[r²SCAN+U] NbO₈V₃ (space group Cm): field gradient Vzz (Nb) = -6.82 ×10²¹ V/m², field gradient's asymmetry (Nb) = 0.34, quadrupole coupling size (Nb) = 52.8 MHz, highest NQR line (Nb) = 8.71 MHz